Compound & Symmetry & System & Functional & Result & experimental value \\
\hline
GeO8SrV2 & P-3, no. 147 & - & r²SCAN & lattice parameter along the a axis 5.256 angstrom; unit cell dimension c 6.795 angstrom & - \\
Cs2O4U & I4/mmm, no. 139 & - & PBEsol & lattice parameter along the a axis 4.371 angstrom; unit cell dimension c 14.83 angstrom & a = 4.392, c = 14.833 Å (ceramic, 298 K, spark plasma sintered sample, powder XRD) \\
La5Ru2Au & Fmmm & Co substituting for Ru, 1 in 8 & r²SCAN & lattice parameter along the a axis 11.10 angstrom; b-axis length 11.16 angstrom; unit cell dimension c 14.14 angstrom; mean dopant–neighbour distance over the 9 closest atoms 2.992 angstrom; per-atom volume change ΔV/V0 -0.516 % & - \\
Cu2HgSe3SnTe & Cm, no. 8 & - & r²SCAN & lattice parameter along the a axis 8.439 angstrom; b-axis length 8.429 angstrom; unit cell dimension c 7.186 angstrom & - \\
In5Sn & R32 & - & PBEsol & lattice parameter along the a axis 5.711 angstrom; unit cell dimension c 16.46 angstrom & - \\
Fe4PtPd & F-43m & Au substituting for Fe, 3.12% Au & PBEsol & lattice parameter along the a axis 6.690 angstrom; mean dopant–neighbour distance over the 6 closest atoms 2.457 angstrom; per-atom volume change ΔV/V0 1.578 % & - \\
tetragonal spinel O4V2Zn & - & gallium incorporated on the vanadium sublattice, 1 out of 8 & PBEsol & lattice parameter along the a axis 5.858 angstrom; unit cell dimension c 8.330 angstrom; mean dopant–neighbour distance over the 6 closest atoms 1.990 angstrom; per-atom volume change ΔV/V0 0.034 % & - \\
Cd3S2Se4Zn3 & Pm, no. 6 & bromine incorporated on the sulfur sublattice (next to 2 Cd and 2 Zn), 1 out of 4 & r²SCAN & lattice parameter along the a axis 7.199 angstrom; b-axis length 4.131 angstrom; unit cell dimension c 10.24 angstrom; mean dopant–neighbour distance over the 4 closest atoms 2.755 angstrom; per-atom volume change ΔV/V0 3.525 % & - \\